First-principles data

compound, symmetry, case, method, result
YPd₂Al, P6₃/mmc, "substitutional Ni on the Al site, 1/8 substitution", r²SCAN, lattice parameter along the a axis 4.340 angstrom; unit-cell edge length c 9.116 angstrom; average nearest-neighbor distance at the 6-coordinate dopant site 2.609 angstrom; relative variation of the volume per atom -0.674 %
half-Heusler NbCoGe, -, "substitutional W on the Nb site, 1/8 substitution", r²SCAN, lattice parameter along the a axis 5.661 angstrom; average nearest-neighbor distance at the 4-coordinate dopant site 2.406 angstrom; relative variation of the volume per atom -0.506 %
In₅GaP₂As₄, P3m1, -, r²SCAN, lattice parameter along the a axis 4.220 angstrom; unit-cell edge length c 20.72 angstrom
CaRuBN, P4/nmm, "substitutional Ir on the Ru site, 12.5% Ir doping", r²SCAN, lattice parameter along the a axis 3.598 angstrom; unit-cell edge length c 8.004 angstrom; average nearest-neighbor distance at the 8-coordinate dopant site 2.431 angstrom; relative variation of the volume per atom 0.335 %